| Crystal | Space group | Case | Theory | Remark | Result |
|---|---|---|---|---|---|
| GeSe | - | atomically thin sheet, isotropic in-plane strain of +3% | PET-OMAD-S (machine-learned potential) | - | strain energy per atom 12.91 meV per atom; mean in-plane 2D stress (positive = tensile) 1.558 N/m |
| Si5C | I-4m2, No. 119 | uniaxially strained by -2% along [001] | Tersoff (force field) | doubtful: it relaxed to a cell whose proportions differ from the given one's by over 8% | strain energy per atom 2.344 meV per atom; axial stress under uniaxial loading (tensile positive) -2.292 GPa |
| In4Sb3Bi | Pmm2, No. 25 | shear strain of +3% between the [010] and [001] directions | MACE-MPA-0 (machine-learned potential) | - | strain energy per atom 2.339 meV per atom; shear component of the stress tensor 0.677 GPa |
| Ni3PtSi4 | Pm, No. 6 | uniaxially strained by -1.5% along [010] | CHGNet 0.3.0 (machine-learned potential) | - | strain energy per atom 0.452 meV per atom; axial stress under uniaxial loading (tensile positive) -0.781 GPa |
| beta-Ga2O3 | - | +4.5% biaxial strain in (001), no Poisson relaxation | PBEsol | - | strain energy per atom 45.87 meV per atom; average in-plane stress (tensile positive) 15.23 GPa |
| willemite-II Si3N4 | - | uniaxially strained by +1.2% along [111] | GFN1-xTB (tight binding) | - | strain energy per atom 1.509 meV per atom; axial stress under uniaxial loading (tensile positive) 3.860 GPa |
| ScN | P6_3/mmc, No. 194 | shear strain of +1.12% between the [0001] and [1-100] directions | PET-MAD-S 1.6 (machine-learned potential) | - | strain energy per atom 0.791 meV per atom; shear component of the stress tensor 1.627 GPa |
| Ti2Hf2CN3 | R3m, No. 160 | +2% biaxial strain in (0001), no Poisson relaxation | PET-OMat-S (machine-learned potential) | - | strain energy per atom 15.54 meV per atom; average in-plane stress (tensile positive) 10.96 GPa |
| ZrTi3O8 | C222 | +2% uniaxial strain along [001] | GFN1-xTB (tight binding) | - | strain energy per atom 2.133 meV per atom; axial stress under uniaxial loading (tensile positive) 3.117 GPa |
| Sn2Si3C4Ge | R3m, No. 160 | +1% biaxial strain in (0001), no Poisson relaxation | MACE-MPA-0 (machine-learned potential) | - | strain energy per atom 2.601 meV per atom; average in-plane stress (tensile positive) 2.761 GPa |
| zinc-blende CdTe | F-43m | -4.5% uniaxial strain along [111] | r²SCAN+rVV10 | - | strain energy per atom 11.27 meV per atom; axial stress under uniaxial loading (tensile positive) -2.150 GPa |
| NiPtCoFe | Pmmm, No. 47 | (010)-plane biaxial strain: +1.2% | PET-OMat-S (machine-learned potential) | - | strain energy per atom 2.331 meV per atom; average in-plane stress (tensile positive) 2.478 GPa |
| AlInO3 | R32, No. 155 | (10-10)-plane biaxial strain: -1% | PBEsol | - | strain energy per atom 2.491 meV per atom; average in-plane stress (tensile positive) -3.401 GPa |
| B27 TiSi | - | uniaxially strained by -3% along [100] | MACE-MPA-0 (machine-learned potential) | - | strain energy per atom 5.822 meV per atom; axial stress under uniaxial loading (tensile positive) -4.239 GPa |
| SiO2 | C2 | -0.75% biaxial strain in the (001) plane | BKS (force field) | - | strain energy per atom 0.781 meV per atom; average in-plane stress (tensile positive) -0.953 GPa |
| Mg5Cd3S8 | P-4 | +0.5% uniaxial strain along [100] | SevenNet-0 (machine-learned potential) | - | strain energy per atom 0.060 meV per atom; axial stress under uniaxial loading (tensile positive) 0.158 GPa |
| CsKHfF6 | P3m1 | -1.2% biaxial strain in the (0001) plane | PBE | - | strain energy per atom 0.743 meV per atom; average in-plane stress (tensile positive) -0.541 GPa |
| CdI2 | - | atomically thin sheet, isotropic in-plane strain of +1.5% | PBEsol | - | strain energy per atom 2.125 meV per atom; mean in-plane 2D stress (positive = tensile) 0.510 N/m |
| NbCrSe4 | - | atomically thin sheet, isotropic in-plane strain of +2.4% | MACE-MPA-0 (machine-learned potential) | - | strain energy per atom 5.192 meV per atom; mean in-plane 2D stress (positive = tensile) 0.918 N/m |
| AlGa5As6 | P3m1, No. 156 | (0001)-plane biaxial strain: -2.4% | PET-OMAD-S (machine-learned potential) | - | strain energy per atom 12.50 meV per atom; average in-plane stress (tensile positive) -3.802 GPa |
| SrRuO3 | I4/mcm | +3.6% uniaxial strain along [100] | MACE-MPA-0 (machine-learned potential) | - | strain energy per atom 6.413 meV per atom; axial stress under uniaxial loading (tensile positive) 4.607 GPa |
| Fe4Co5Ni | P4/mmm | +3% uniaxial strain along [100] | EAM (force field) | - | strain energy per atom 1.590 meV per atom; axial stress under uniaxial loading (tensile positive) 1.518 GPa |
| Ni4B3 | Pnma | -3% biaxial strain in the (001) plane | PET-MAD-S 1.6 (machine-learned potential) | - | strain energy per atom 17.23 meV per atom; average in-plane stress (tensile positive) -11.69 GPa |
| SnSSe | R3m, No. 160 | uniaxial [1-100] strain of +1.6%, laterally clamped | SevenNet-0 (machine-learned potential) | - | strain energy per atom 1.028 meV per atom; axial stress under uniaxial loading (tensile positive) 0.769 GPa |